Calculated properties

- HfSiO4 in Cmmm: r²SCAN calculated direct gap Eg,dir 2.460 eV
- scheelite-type WPbO4, pressure: 6 GPa: HSEsol calculated direct gap Eg,dir 4.215 eV; vs lab value: WPbO4 (scheelite, I41/a) at ambient pressure: band gap 3.9 eV